formula; space group; case; method; remark; result
LuRhIn; Pnma; geometry optimized at the r²SCAN level, axis convention b < a < c; PBEsol + Boltzmann transport with a constant mean free path; not checked against measurements; "orbital contribution to the transverse MR ratio (3-axis avg., B·λ = 100 T·nm) 1.9 %; orbital contribution to the transverse MR ratio (3-axis avg., B·λ = 1000 T·nm) 47 %; longitudinal orbital MR ratio [ρ(B) − ρ(0)]/ρ(0) at Bℓ = 100 T nm, three-axis mean 1.1 %; longitudinal orbital MR ratio [ρ(B) − ρ(0)]/ρ(0) at Bℓ = 1000 T nm, three-axis mean 22 %"
low quartz (silicon(IV) oxide); -; C interstitial, most favourable atomic arrangement for each defect charge; HSE06; not checked against measurements; "dE_f/dε_∥ ((001) biaxial strain, tension positive, charge state -2, E_F = E_VBM) -46 meV/%; strain derivative of the defect formation energy for uniaxial stress along [100] (tensile strain positive), charge state -2, E_F at the VBM, minimum over defect orientations -65 meV/%; maximum strain derivative of the defect formation energy over orientations, uniaxial tension along [100], charge state -2, Fermi level at the VBM 7 meV/%"
a-InZnO (In:Zn = 1:5); -; "O atom (bonded to 1 In and 3 Zn; 2.84 Å from the defect) at interstitial H (charge +1; as a hydroxyl; nearest metals Zn at 2.3 Å, Zn at 2.4 Å, Zn at 2.4 Å, Zn at 2.5 Å and Zn at 2.9 Å)"; HSE06 on r²SCAN geometries; "such values missed their lab check; a learned potential made the glass; includes a lasting rearrangement of the glass"; ¹⁷O quadrupolar coupling constant C_Q 2.32 MHz
Si(111) with one H on each top Si atom; -; etch step (*Si)SiH3 + H2O(g) → *SiH + SiH3(OH)(g) (H2O breaking the last Si-Si back bond), lateral cell area of 1.15 nm²; r²SCAN+rVV10; not checked against measurements; "adsorption energy of the unreacted molecule (negative = exothermic) -0.13 eV; reaction energy at infinite separation of both reactants and products -0.50 eV; energy of the adsorbed product state with respect to the separated reactants -0.68 eV; E_des of the gaseous product 0.19 eV"
gas-phase dissociative electron attachment e⁻ + Si(nPr)(OMe) → Si(nPr) + OCH3⁻; -; -; PBE0-D3(BJ)//ωB97X-D3(BJ); not checked against measurements; thermochemical reaction threshold ΔE(0 K) 3.05 eV
HCHO_ads → HCO_ads + H_ads on silicon-terminated tetragonal MoSi₂(112); -; -; harmonic transition-state theory on rev-vdW-DF2; this method missed its lab check on barriers; "200 °C forward rate constant, log10(k/s⁻¹) 2.4; 300 °C forward rate constant, log10(k/s⁻¹) 4.3; 400 °C forward rate constant, log10(k/s⁻¹) 5.6; log10 of the reverse rate coefficient in s⁻¹ per surface site at 300 °C, for unit coverages of the reacting species 5.4; log10 of the reactive sticking coefficient at 300 °C 0.0"
initially bare Al(111), after adsorbing 7.3 N per nm²; -; 0.83 nm² cell; r²SCAN+rVV10; a rebuilt layer, which a real surface needn't reach; "mean Bader charge before modification of surface Al bonded to 1 N of the added atoms 0.01 e; average initial length of the Al–Al back bonds left unbroken by the modification, for surface Al atoms that bond to 1 added N 2.833 Å; mean bond distance from surface Al carrying 1 added N to its back-bonded Al neighbors, intact bonds, after modification 2.863 Å"
aluminium arsenide; F4̄3m; 1/2[11̄0](111) slip, glide-type plane, not shuffle; PBEsol on r²SCAN geometries; not checked against measurements; unstable stacking energy, atoms relaxed laterally as well as along the fault normal 1296 mJ/m²
product-side complex on the gas-phase silylation pathway from Al(CH₃)₂Cl + Si₂H₆ to Al(SiH₃)(CH₃)Cl + SiH₃CH₃; -; multiplicity = 1; ωB97M-V//ωB97X-D3(BJ); not checked against measurements; relative enthalpy at 298 K (vs. separated reactants) -21.2 kJ mol⁻¹
Br in place of one Mo atom 3.0 Å below the Mo(100) surface; -; -; BEEF-vdW on rescaled rev-vdW-DF2 geometries; the same calculation in rev-vdW-DF2 missed its lab check on pure metals; "substitution energy of Br for Mo (Br referenced to gas-phase HBr minus ½ H₂, Mo to solid Mo) 3.56 eV; segregation energy relative to the equivalent site 4.6 Å below the surface (negative if this site is favored) -0.71 eV"
elemental ruthenium; P6₃/mmc; (112̄2)[112̄3̄] shear loading, all other σ_ij = 0; PBEsol; -; "true shear stress τ at γ = 17.5% 24.9 GPa; true shear stress τ at γ = 19.2% 24.2 GPa; true shear stress τ at γ = 21% 22.2 GPa"
α-aluminum(III) oxide; -; substitutional Si on the Al site adjacent to an Al vacancy, charge -1, spin 1/2, about C1 symmetry, nucleus: O with 3 Al at 1.77 to 1.84 Å, 2.7 Å from the atom with the most spin; HSE06; -; p-projected spin magnetization within the atom's PAW sphere 0.022 electrons
ligand substitution [Ru(H₂O)₆]²⁺ + NO₃⁻ ⇄ [Ru(NO₃)(H₂O)₅]⁺ + H₂O in aqueous medium; -; ligand, in any protonation state: nitrate; DLPNO-CCSD(T)/CBS//B3LYP-D4 plus ωB97M-V/SMD solvation with no outer waters; "the same calculation in ωB97M-V/SMD missed its lab check; the method's mean absolute error on like measurements is 9.5 log units"; log10 K_assoc at T = 25 °C 5.5
amorphous In-Ga-Zn oxide (In:Ga:Zn = 4:2:3); -; "Zn atom (bonded to 4 O; 2.71 Å from the defect) at an O vacancy holding one H (charge +1; as H on metal; the missing O was bonded to 2 In and 2 Ga; nearest metals Ga at 1.8 Å, Ga at 2.1 Å, In at 2.5 Å, In at 2.5 Å and Zn at 3.2 Å)"; r2SCAN; "not checked against measurements; a learned potential made the glass; without the cell's charged background, about 0.2 eV higher per unit of positive charge; with the core hole its sign may differ"; "Zn 1s XPS binding energy shift (initial-state approximation) referenced to the mean of all Zn sites in the defect-free film 0.33 eV; initial-state Zn 1s core-level shift (CLS) from the same atom's binding energy in the pristine structure -0.02 eV"
bare, unpassivated (110) NiAl; -; "surface Ni atom (bonded to 6 Al and 3 Ni, and to S of the adsorbate; 0.1 Å below the adsorbate-free surface's top heavy atom) beside intact adsorbed SO2, areal coverage of 1.08 per square nanometer"; r²SCAN ΔSCF on r²SCAN+rVV10 geometries; its lab check passed, but had no case like this; "nickel 2p3/2 electron binding energy below the Fermi level after calibration against a single experimental peak 853.02 eV; nickel 2p3/2 core-electron binding energy shift (ΔCEBE) from the same level in the substrate 0.15 eV; initial-state contribution to the substrate-referenced nickel 2p3/2 binding-energy shift 0.12 eV; final-state component of the Ni 2p3/2 CLS (referenced to the substrate line) 0.03 eV"
HF/NbSi₂(101̄2) (Si-terminated); -; -; r²SCAN+rVV10//rev-vdW-DF2; the same calculation in rev-vdW-DF2 missed its lab check on binding energies; "harmonic ΔG_ads at 200 °C, 10 Pa 0.69 eV; harmonic ΔG_ads at 300 °C, 10 Pa 0.88 eV; harmonic ΔG_ads at 400 °C, 10 Pa 1.06 eV"
TiCl₄ on monoclinic HfO₂(001) after fluorination to 7.6 bridging F per square nanometre; -; coverage 0.95 × 10¹⁴ cm⁻², molecular state; rev-vdW-DF2//r²SCAN+rVV10; "not checked against measurements; one of several forms of this termination; the surface is metastable, as it has a lower form"; adsorption energy E_ads (negative = exothermic) -1.66 eV
bare W(100); -; one impact of a neutral 25 eV He atom, incident along the normal, on a line that passes 1.87 Å from W at the top and 0.60 Å from W 1.5 Å below the top, slab at 0 K, depths below the host's highest atom, negative above it; r²SCAN molecular dynamics; one trajectory, not a mean; "distance of the incident particle from the nearest target atom 0.4 fs into the simulation 3.51 Å; distance of the incident particle from the nearest target atom 2.3 fs into the simulation 2.98 Å; distance of the incident particle from the nearest target atom 4.1 fs into the simulation 2.51 Å; distance of the incident particle from the nearest target atom 6.1 fs into the simulation 2.13 Å; distance of the incident particle from the nearest target atom 8 fs into the simulation 1.90 Å; distance of the incident particle from the nearest target atom 10.1 fs into the simulation 1.39 Å"
scandium-doped ZrO₂ in the polar Pca2_1 phase, Sc on 6.25% of cation sites with compensating V_O on 1.56% of O sites; -; (001) film, +2% biaxial strain, Zr₃₀Sc₂O₆₃ SQS cell, homogeneous polarization switching with polar and spacer layers interchanged; r2SCAN; not checked against measurements; "energy barrier for polarization reversal 13.6 meV per formula unit; total energy change on polarization reversal with the dopant configuration frozen 6.2 meV per formula unit; spontaneous polarisation along c, taken as half the switched charge 38.7 μC/cm²"
polar orthorhombic (Pca21) Hf0.5Zr0.5O2 with Gd on 6.25% of the cation sites, Ti on 3.12% of the cation sites and compensating vacancies on 1.56% of the O sites; -; stress-free, one quasi-random Zr15Hf14Gd2TiO63 cell; r²SCAN+rVV10; not checked against measurements; "a lattice parameter 5.252 Å; lattice constant b 5.068 Å; c-axis lattice constant 5.094 Å"
gaseous SF2; -; name: sulfur difluoride; ωB97X-D3(BJ); -; "harm. freq. (mode 1/3, ascending) 358 1/cm; harm. freq. (mode 2/3, ascending) 837 1/cm; harm. freq. (mode 3/3, ascending) 868 1/cm"
nitrogen substituting for sulfur in a free-standing black-phosphorus-like puckered SnS monolayer; -; -; r²SCAN+rVV10; -; stable charge state at midgap Fermi level -1 e
amorphous InGaZnO₄ cooled from the melt at 3 K/ps; -; "Zn atom (neighbours O at 1.91, 1.94, 2.07 and 2.11 Å; nearest metal Zn at 2.84 Å; 5.12 Å from the defect) at an O vacancy holding two H (charge +1; as H2; the missing O was bonded to 1 In, 1 Ga and 1 Zn; nearest metals In at 2.1 Å, Zn at 2.4 Å, Zn at 2.9 Å, Ga at 3.0 Å and Ga at 3.2 Å)"; HSE06 on r²SCAN geometries; "a learned potential made the glass; it may ionize in a larger cell; this form is never the stable one in HSE06"; "l = 0 component of the spin population in the atom's PAW augmentation sphere 0.009 electrons; p-projected spin density integrated over the atomic PAW sphere 0.004 electrons; spin-up minus spin-down d occupation in the atom's PAW sphere -0.001 electrons"
hydroxylated bixbyite Y2O3(111), with 3.1 bridging OH per nm², after adsorbing 0.5 HF per nm²; -; 1.94 nm² cell; r²SCAN+rVV10; from a provisional projection; "initial-state average ICOHP of the back bonds to Y left unbroken, for surface O that gains 1 added H neighbors -4.36 eV; final-state average ICOHP of the unbroken back bonds to Y of surface O atoms having 1 added H neighbours -2.48 eV"
Ga₂O₃ (amorphous); -; "O atom (neighbours Ga at 1.86 Å (which has 4 O), Ga at 1.95 Å (5 O), Ga at 2.15 Å (5 O); 2.62 Å from the defect) at an O vacancy holding one H (charge 0; as H on metal; the missing O was bonded to 3 Ga; nearest metals Ga at 1.2 Å, Ga at 1.8 Å, Ga at 2.5 Å, Ga at 3.1 Å and Ga at 3.2 Å)"; LAK on r²SCAN geometries; "a learned potential made the glass; this form is never the stable one in HSE06"; "l = 0 component of the spin population in the atom's PAW augmentation sphere 0.006 electrons; p-projected spin density integrated over the atomic PAW sphere 0.073 electrons"
Si₄₄N₆₂H₂₆ supercell representing amorphous SiN:H with 20 at% H; -; reaction Si-N + H2O → Si-OH + H-N of one molecule with one Si-N bond, one Si–N bond (1.74 Å, chosen for a low saddle-point energy), Si under attack 4-fold coordinated by N, leaving N shared by 1 H and 2 Si at 115° and 124° to the bond; PBE0-D3(BJ) on r²SCAN+rVV10 geometries; "not checked against measurements; the glass is a bond-switching model"; ΔE(free molecule + empty glass → pre-reaction complex) 0.05 eV
zircon-type hafnium(IV) silicate; -; substitutional N on the O site adjacent to an O vacancy, charge 0, spin 1/2, about Cs symmetry, nucleus: O with 1 Si at 1.63 Å and 2 Hf at 2.14 to 2.22 Å, 3.5 Å from the atom with the most spin, mean of 2 alike; DD-PBE0 on HSE06 geometries; this charge is never the stable one; "¹⁷O A_iso -7.49 MHz; ¹⁷O axial hyperfine parameter b with A∥ = a + 2b -2.71 MHz; ¹⁷O quadrupolar coupling constant C_Q -2.59 MHz; integrated spin magnetization in the atom's Voronoi volume 0.032 electrons"
gas-phase dissociative electron attachment e⁻ + GeCpMe3 → GeMe3 + Cp⁻; -; -; ωB97M-V//ωB97X-D3(BJ); not checked against measurements; thermochemical reaction threshold ΔE(0 K) 0.98 eV
(100) 180° domain wall in orthorhombic Pca21 ZrO₂; -; with the tetragonal pattern reversed and the polar layers in register, strained across the polar axis by 0% along a and +3% along b; PBEsol; not checked against measurements; "domain wall energy per unit area 279.9 mJ/m²; DW motion barrier, whole wall one step, O crossing the cation plane 17.7 mJ/m²; wall polarization change ΔP, with oxygen crossing the cation layer 135.2 μC/cm²"
aqueous complexation of [Ga(C₃H₂O₄)(H₂O)₄]⁺ by C₃H₂O₄²⁻ yielding [Ga(C₃H₂O₄)₂(H₂O)₂]⁻ + 2 H₂O; -; ligand, in any protonation state: malonate; ωB97M-V/C-PCM//B3LYP-D4 with no outer waters; the same calculation in ωB97M-V/SMD missed its lab check; log10 K_assoc at T = 25 °C 30.5
a-InZnO (In:Zn = 5:1); -; "O atom (bonded to 4 In; 2.84 Å from the defect) at interstitial H (charge +1; as a hydroxyl; nearest metals In at 2.6 Å, In at 2.7 Å, In at 2.7 Å, In at 2.8 Å and In at 3.0 Å)"; r2SCAN; "not checked against measurements; a learned potential made the glass; without the cell's charged background, about 0.2 eV higher per unit of positive charge; with the core hole its sign may differ"; "O 1s XPS binding energy shift (initial-state approximation) referenced to the mean of all O sites in the defect-free film 0.48 eV; initial-state O 1s core-level shift (CLS) from the same atom's binding energy in the pristine structure 0.08 eV"
elementary step MoO₂Br₂* + SiCl₃* → MoO₂Br* + SiBrCl₃* on Si-terminated Mo₃Si(110); -; -; RPBE//rev-vdW-DF2; the top lies below the separated reactants or products; E_a relative to separately adsorbed reactants 0.58 eV